a-SiO2 with a surface OH coverage of 4.1 per nm², reaction O-[C5H13O2Si]* + HfI4 → O-HfI3* + [C5H13O2Si]I at a full inhibitor layer of trimethoxy(propyl)silane (bound by Si(nPr)(OMe)3 + H* → SiC5H13O2* + CH4O; 2.8 per nm²), less one molecule per cell,, simulation cell cross-section 1.45 nm²
functional: ωB97M-V//r2SCAN+rVV10
remark: not checked against measurements; one patch of a glass that a learned potential made; the slab has a lower form
transition-state energy relative to the separated reactants: 0.49 eV
Ea from the adsorbed state: 2.15 eV
final-state energy with products adsorbed, relative to reactants at infinite separation: -0.73 eV
energy of the separated products relative to the separated reactants: 0.48 eV

bare Ru(0001), reaction [C4H6O]H* + RuO4 → [C4H6O]ORuO2(OH)* at a full inhibitor layer of butanal (bound by butanal → C4H7O* + ½ H2; 3.8 per nm²), 1.57 nm² cell
functional: r2SCAN+rVV10
remark: not checked against measurements; its electronic state is in doubt
transition-state energy relative to the separated reactants: -0.62 eV

amorphous Si3N4 bearing 4.3 fluorine atoms and 4.3 NH groups per square nanometer, reaction HfCp(NMe2)3 → Hf(C5H5)(NMe2)2* + NMe2* (opening one of the surface's Si-N bonds; HfCp(NMe2)3 = (cyclopentadienyl)tris(dimethylamido)hafnium), simulation cell cross-section 1.16 nm²
functional: r2SCAN+rVV10
remark: this method missed its lab check on barriers; a higher saddle may lie on the way; crowded by its periodic images; its edge-sharing tetrahedra may be unusually reactive; one patch of a glass that a learned potential made; the saddle covers only part of the step; the slab has a lower form
transition-state energy relative to the separated reactants: -0.77 eV